amorphous InGaZnO4 with 6.9 OH per nm², surface Ga atom (bonded to 4 O, and to O of the adsorbate; 2.4 Å below the adsorbate-free surface's top heavy atom) beside intact adsorbed HCOOH, coverage 0.86 per nm²
functional: HSE06 ΔSCF on r2SCAN+rVV10 geometries
remark: its lab check passed, but had no case like this; one small patch, and a learned potential made the glass; the surface is metastable, as it has a lower form
ΔBE(Ga 2p3/2) vs. the substrate peak: 0.67 eV

the gas-phase reaction SiMe3(OEt) + HF → SiMe2F(OEt) + CH4
functional: transition-state theory on PBE0-D3(BJ)
remark: not checked against measurements; the barrier from the reactants' complex may be much higher
log10 of the reaction frequency per molecule (s⁻¹) in 100 Pa of co-reactant at 200 °C: -11.3
log10 of the reaction frequency per molecule (s⁻¹) in 100 Pa of co-reactant at 300 °C: -9.0
log10 of the reaction frequency per molecule (s⁻¹) in 100 Pa of co-reactant at 400 °C: -7.3

RuAl [Pm-3m], Sn migration by the vacancy mechanism, on Al's site, paired with a vacancy of Al
functional: optB86b-vdW on r2SCAN geometries
remark: the same calculation in r2SCAN missed its lab check; a structure wasn't relaxed in its final electronic state; the vacancy wasn't relaxed in its final electronic state
diffusion activation energy at constant vacancy concentration: 2.82 eV

zinc oxide (ZnO), interstitial H, q = +1, defect density 1×10²⁰ cm⁻³, without phonon-carrier scattering
functional: HSE06 (partly with r2SCAN force constants) + T-matrix and Boltzmann transport
remark: the same calculation in r2SCAN missed its lab check on dopants that give free carriers; the defect's scattering is probably a little low; the longest shear waves are probably too slow; rough, as an atom is too loosely held to be harmonic
average inverse relaxation time for phonon-defect scattering at 0.5 THz (force-constant change ΔK only): 0.17 ns⁻¹
average inverse relaxation time for phonon-defect scattering at 1 THz (force-constant change ΔK only): 3.7 ns⁻¹